Computed values

formula	space group	case	functional	remark	result
amorphous HfO2 on single-layer WSe2	-	O atom (bonded to 3 Hf at 1.96 to 2.24 Å; 1.9 Å from the defect's centre; 3.8 Å into the amorphous HfO2 from the interface) at an O vacancy (charge +2; 4.2 Å into the amorphous HfO2 from the interface) in a stack	HSE06 ΔSCF on HSE06+D3(BJ) geometries	atoms' shifts narrowly missed their lab check; one small model of the interface; atoms move off their sites	O 1s core-level shift with respect to the mean binding energy in the interior of a-HfO2 without the defect 0.44 eV
amorphous mixed oxide of indium, gallium and zinc in the atomic proportions 1:3:2	-	O atom (neighbours Ga at 1.78 Å (which has 4 O), Ga at 1.83 Å (4 O), Zn at 2.05 Å (4 O); 2.4 Å from the defect) at interstitial H (charge -1; as H on metal; nearest metals Zn at 1.7 Å, Zn at 1.7 Å, Ga at 2.6 Å, Ga at 3.0 Å and Zn at 3.6 Å)	LAK ΔSCF on r²SCAN geometries	not checked against measurements; a learned potential made the glass; usually not the lowest form at this charge; without the cell's charged background, about 0.2 eV higher per unit of positive charge	XPS chemical shift ΔEb of the O 1s level relative to its mean in the defect-free film 0.32 eV
non-crystalline In-Ga oxide of metal composition In:Ga = 1:5	-	O atom (neighbours Ga at 1.83 Å (which has 4 O), Ga at 1.86 Å (4 O), In at 2.27 Å (5 O); 3.31 Å from the defect) at an O vacancy (charge 0; the missing O was bonded to 3 Ga; nearest metals Ga at 1.7 Å, Ga at 2.2 Å, Ga at 2.2 Å, Ga at 3.4 Å and Ga at 3.5 Å)	HSE06 ΔSCF on r²SCAN geometries	not checked against measurements; a learned potential made the glass; includes a lasting rearrangement of the glass	XPS chemical shift ΔEb of the O 1s level relative to its mean in the defect-free film 0.27 eV
Al2O3 film on the Si(001) substrate	-	O atom (bonded to 3 Al at 1.77 to 1.94 Å; 5.1 Å from the defect's centre; 2.7 Å into the amorphous Al2O3 from the interface) at an O vacancy (charge 0; 4.3 Å into the amorphous Al2O3 from the interface) in a stack	r²SCAN ΔSCF on HSE06 geometries	atoms' shifts narrowly missed their lab check; one small model of the interface	O 1s core-level shift with respect to the mean binding energy in the interior of a-Al2O3 without the defect -0.39 eV
interface model of monoclinic HfO2(001) on a-SiO2	-	O atom (bonded to 3 Hf at 2.01 to 2.09 Å; 2.4 Å from the defect's centre; 3.3 Å into the monoclinic HfO2 from the interface) at an O vacancy (charge 0; 2.5 Å into the monoclinic HfO2 from the interface) in a stack	HSE06 ΔSCF	atoms' shifts narrowly missed their lab check; one small model of the interface	ΔEB(O 1s) relative to the same atom in the defect-free system 0.03 eV
amorphous In-Ga-Zn oxide (In:Ga:Zn = 5:1:6)	-	O atom (of a hydroxyl; neighbours Zn at 2.01 Å (which has 4 O), In at 2.21 Å (6 O), In at 2.22 Å (6 O); H at 0.984 Å; 0.98 Å from the defect) at interstitial H (charge +1; as a hydroxyl; nearest metals Zn at 2.4 Å, Ga at 2.5 Å, In at 2.7 Å, In at 2.7 Å and In at 3.0 Å)	r²SCAN ΔSCF	a learned potential made the glass; includes a lasting rearrangement of the glass; without the cell's charged background, about 0.2 eV higher per unit of positive charge	XPS chemical shift ΔEb of the O 1s level relative to its mean in the defect-free film 1.84 eV
non-crystalline In-Zn oxide of metal composition In:Zn = 2:1	-	O atom (of a hydroxyl; neighbours Zn at 1.96 Å (which has 4 O), In at 2.12 Å (6 O); H at 0.990 Å; 0.99 Å from the defect) at interstitial H (charge -1; as a hydroxyl; nearest metals In at 2.5 Å, Zn at 2.5 Å, In at 2.6 Å, In at 2.7 Å and In at 3.0 Å)	LAK ΔSCF on r²SCAN geometries	a learned potential made the glass; it may ionize in a larger cell; metals trap two of the electrons, and in HSE06 such forms are almost never as stable as charge +1; without the cell's charged background, about 0.2 eV higher per unit of positive charge	XPS chemical shift ΔEb of the O 1s level relative to its mean in the defect-free film 0.54 eV
monoclinic HfO2(001) film with Ti3AlC(001) top and bottom electrodes	-	O atom (bonded to 2 Hf at 2.01 to 2.02 Å and 1 Ti at 2.11 Å; 2.9 Å from the defect's centre; 2.1 Å into the monoclinic HfO2(001) from the electrode's outer plane) at interstitial B (0.6 Å outside the electrode's outer plane) in a stack	LAK ΔSCF on r²SCAN geometries	atoms' shifts narrowly missed their lab check; one small model of the interface; the stack's own moments are left out; the shift's zero is unsure by a few tenths of an eV	O 1s core-level binding-energy shift ΔEB from the mean peak position 3 to 5.5 Å from the metal in monoclinic HfO2(001) with the defect absent -1.10 eV
sandwich of non-crystalline Al2O3 between tungsten (110) slabs enriched in oxygen by 6.2 atoms per nm²	-	added O atom (bonded to 3 W at 2.06 to 2.17 Å and 1 Al at 2.17 Å; 1.4 Å outside the electrode's outer plane) at interstitial O (1.4 Å outside the electrode's outer plane) in a stack	LAK ΔSCF on r²SCAN geometries	atoms' shifts narrowly missed their lab check; one small model of the interface; the stack has a lower, rebuilt form; the shift's zero is unsure by a few tenths of an eV	O 1s core-level shift (CLS) referenced to the average binding energy 3 to 5.5 Å from the metal in amorphous Al2O3 with the defect absent -1.49 eV
rhombohedral lanthanum aluminium oxide	R-3c	complex of magnesium at the aluminum position and hafnium at the aluminum position, charge 0, atom: O with 1 Mg at 1.95 Å, 1 Hf at 1.98 Å and 4 La at 2.40 to 3.11 Å, 1.9 Å from the defect	r²SCAN ΔSCF	such values missed their lab check	change in oxygen 1s binding energy from its perfect-crystal value -0.09 eV; initial-state O 1s binding-energy shift with respect to the pristine crystal 0.06 eV; ΔEB(O 1s) due to final-state effects (vs. the pristine host) -0.15 eV
amorphous In-Ga oxide (In:Ga = 3:1)	-	O atom (neighbours In at 2.02 Å (which has 4 O), In at 2.12 Å (5 O), In at 2.13 Å (6 O); 3.0 Å from the defect) at an O vacancy holding one H (charge +1; as H on metal; the missing O was bonded to 3 In and 1 Ga; nearest metals In at 2.0 Å, In at 2.4 Å, Ga at 2.5 Å, In at 2.6 Å and In at 2.8 Å)	r²SCAN ΔSCF	not checked against measurements; a learned potential made the glass; includes a lasting rearrangement of the glass; without the cell's charged background, about 0.2 eV higher per unit of positive charge	XPS chemical shift ΔEb of the O 1s level relative to its mean in the defect-free film -0.38 eV
SiO2 film on the Si(111) substrate	-	O atom (bonded to 2 Si at 1.62 to 1.66 Å with an angle of 136°; 3.6 Å from the defect's centre; 0.5 Å into the amorphous SiO2 from the interface) at a Si dangling bond (backed by three Si, a centre of the Pb family) (charge 0; spin moment 1 μB; 1.1 Å into the Si from the interface) in a stack	r²SCAN ΔSCF on HSE06 geometries	atoms' shifts narrowly missed their lab check; one small model of the interface; the mean of any spin-split line	ΔEB(O 1s) relative to the same atom in the defect-free system -0.03 eV
amorphous mixed oxide of indium, gallium and zinc in the atomic proportions 1:2:1	-	O atom (neighbours Ga at 1.84 Å (which has 4 O), Ga at 1.90 Å (5 O), In at 2.39 Å (5 O)), no defects, quench #6	HSE06 ΔSCF on r²SCAN geometries	not checked against measurements; a learned potential made the glass	XPS chemical shift ΔEb of the O 1s level relative to its mean in the defect-free film -0.19 eV
non-crystalline Ga-Zn oxide of metal composition Ga:Zn = 2:1	-	O atom (neighbours Ga at 1.85 Å (which has 4 O), Ga at 1.87 Å (4 O), Ga at 1.92 Å (4 O); 3.99 Å from the defect) at an O vacancy (charge +2; the missing O was bonded to 2 Ga and 1 Zn; nearest metals Ga at 2.1 Å, Zn at 2.1 Å, Ga at 2.5 Å, Zn at 2.8 Å and Ga at 3.1 Å)	r²SCAN ΔSCF	not checked against measurements; a learned potential made the glass; includes a lasting rearrangement of the glass; without the cell's charged background, about 0.2 eV higher per unit of positive charge	XPS chemical shift ΔEb of the O 1s level relative to its mean in the defect-free film 0.48 eV
non-crystalline In-Ga oxide of metal composition In:Ga = 1:2	-	O atom (neighbours Ga at 1.84 Å (which has 4 O), Ga at 1.87 Å (5 O), Ga at 1.89 Å (6 O)), no defects, quench #6	HSE06 ΔSCF on r²SCAN geometries	not checked against measurements; a learned potential made the glass	XPS chemical shift ΔEb of the O 1s level relative to its mean in the defect-free film -0.48 eV
amorphous mixed oxide of indium, gallium and zinc in the atomic proportions 1:1:2	-	O atom (neighbours Ga at 1.85 Å (which has 4 O), Zn at 1.90 Å (4 O), Ga at 1.93 Å (3 O); 3.07 Å from the defect) at an O vacancy (charge 0; the missing O was bonded to 1 Ga and 2 Zn; nearest metals Zn at 1.6 Å, Ga at 1.6 Å, Zn at 2.1 Å, Zn at 3.3 Å and Ga at 3.3 Å)	r²SCAN ΔSCF	not checked against measurements; a learned potential made the glass; includes a lasting rearrangement of the glass	XPS chemical shift ΔEb of the O 1s level relative to its mean in the defect-free film -0.02 eV